tetragonal Al$_{3}$Au$_{4}$Cu in I4/mmm, tetragonal by r²SCAN -> ε$_{1}$ at 633 nm -16, dielectric loss factor ε″ at 633 nm wavelength 24
monoclinic BiSnSr$_{2}$As in P2$_{1}$/m, monoclinic by r2SCAN+rVV10 shifted to the HSE06 gap -> n(589 nm) at 33° from the a axis 3.58, RI at 589 nm (along b) 4.77, refractive index at 589 nm at 17° to the c axis 4.68
Dy3Ga5 in Pnma by r²SCAN -> atomic volume 21 Å^3/atom
tetragonal Pd$_{9}$TiMg$_{2}$ in P4/mmm, tetragonal by r²SCAN -> computed bandgap 0.0 eV
HfNbAs in Pnma by r²SCAN (remark: metallic, and in good metals electrons carry most of the heat) -> B/G 1.85, longitudinal speed of sound 5.26 km/s, transverse acoustic velocity 2.94 km/s, average sound velocity 3.28 km/s, Θ$_{D}$ 373 K, amorphous limit of the lattice thermal conductivity 0.91 W/m·K
monoclinic Pb$_{2}$VO$_{9}$P$_{2}$ in P2$_{1}$/c, monoclinic by r2SCAN+U -> 3p-projected electron count per P site in the occupied bands 1.0, centroid of the occupied P 3p PDOS (E$_{VBM}$ = 0) -6.31 eV, 2p-projected electron count per O site in the occupied bands 5.0, centroid of the occupied O 2p PDOS (E$_{VBM}$ = 0) -4.02 eV
BaLa4Si3O13 in P63 by r²SCAN -> shear modulus 53.7 GPa, Young's modulus 140 GPa, ν 0.31, theoretical density 5.38 g cm⁻³, bulk modulus 121 GPa, universal elastic anisotropy index 0.02
monoclinic In$_{2}$Au$_{8}$Cu in C2/m, monoclinic by r²SCAN -> unscreened plasma energy of the conduction electrons 7.13 eV, smallest principal Drude plasma energy ħω_p 6.47 eV, quasi-static Q$_{LSPR}$ (−ε$_{1}$/ε$_{2}$) at 633 nm 1.4, fraction of incident sunlight absorbed by an opaque specimen 22 %, light transmittance τ$_{v}$ of a 10 nm layer 35 %, spectral width of the indefinite-permittivity range 0.00 eV
cubic NiRh$_{2}$Si in Fm$\bar{3}$m, cubic by r²SCAN -> interband ε$_{2}$ at 3 eV 15, interband ε$_{2}$ at 5 eV 6.4
monoclinic C$_{10}$H$_{12}$BrNO$_{2}$ in P2$_{1}$, monoclinic by r2SCAN+rVV10 -> computed bandgap 3.9 eV
trigonal TiSc$_{2}$Ag$_{2}$S$_{6}$ in P$\bar{3}$1m, trigonal by r²SCAN -> electron effective mass m* 0.80 m0
LiMn2Cr3O8 in R3m by r2SCAN+U -> μ_Cr 2.42 Bohr magnetons
tetragonal CuLi$_{6}$Cl$_{8}$ in I4/mmm, tetragonal by r²SCAN -> E above hull 15 meV/atom, cohesive energy (E$_{coh}$) 3.38 eV/atom, theoretical density 2.43 g cm⁻³
tetragonal Ru$_{2}$NbTaLi$_{2}$Ge$_{2}$ in P$\bar{4}$m2, tetragonal by r²SCAN -> valence-band hole effective mass within the ab plane 0.65 m0, c-axis hole effective mass 0.62 m0
orthorhombic BiRbF$_{4}$ in Pmmn, orthorhombic by r²SCAN -> computed minimum vertical gap between the valence and conduction bands 5.74 eV, computed electronic band gap E$_{g}$ with SOC included 4.83 eV
Mg4IrPt3 in P4/mmm by r²SCAN -> R(450 nm) 61 %, R(550 nm) 68 %, R(633 nm) 70 %, R(650 nm) 70 %
tetragonal Ir2SmSi2 in No. 139 by r²SCAN -> Ir–Si nearest-neighbor distance 2.40 Å, Sm–Si nearest-neighbor distance 3.15 Å
NiAu2ScO6 in C2/c by r2SCAN+U -> ρλ figure of merit along the worst transport axis 76.8 ×10⁻¹⁶ Ω m², current spin polarization 100 %
orthorhombic Y$_{4}$SbTe$_{3}$ in Cmmm, orthorhombic by r2SCAN+rVV10 -> position of the reflectivity dip 660 nm, reflectance at the local minimum of the reflection spectrum 14 %
orthorhombic Pt$_{2}$Zr in Pnma, orthorhombic by r²SCAN -> ε$_{1}$ at 633 nm 5.0, dielectric loss factor ε″ at 633 nm wavelength 25
monoclinic Bi$_{2}$SbS$_{4}$I in C2/m, monoclinic by r2SCAN+rVV10 shifted to the HSE06 gap -> computed absorption onset relative to the band gap 0.46 eV, direct optical absorption onset E$_{onset}$ at 10 μm⁻¹ 1.69 eV, direct contribution to the absorption coefficient at 589 nm 21 per μm, ideal solar conversion efficiency of a 0.5 micron thick PV cell without phonon-assisted absorption 16.5 %
hexagonal AlAu$_{2}$Mg$_{3}$Y$_{3}$ in P$\bar{6}$2m, hexagonal by r²SCAN -> plasma energy 3.81 eV, square root of the mean-square Fermi velocity 4.27 ×10⁵ m/s, figure of merit ρ$_{0λ}$ 16.1 ×10⁻¹⁶ Ω m², smallest intraband plasma frequency 2.96 eV, maximum Drude plasma frequency 5.10 eV, ρλ product along the best axis 10.2 ×10⁻¹⁶ Ω m²
triclinic NpEu$_{3}$O$_{7}$ in P$\bar{1}$, triclinic by r²SCAN -> mean Bader basin volume V$_{Bader}$ of Eu 16.2 Å3, mean Bader basin volume V$_{Bader}$ of Np 14.4 Å3, mean Bader basin volume V$_{Bader}$ of O 14.6 Å3
BaRh2Sn in P63/mmc by r²SCAN -> unscreened plasma energy of the conduction electrons 4.11 eV, smallest principal Drude plasma energy ħω_p 1.43 eV, energy of the lowest-lying plasmon 10.46 eV, fraction of incident sunlight absorbed by an opaque specimen 45 %, light transmittance τ$_{v}$ of a 10 nm layer 36 %, spectral width of the indefinite-permittivity range 0.07 eV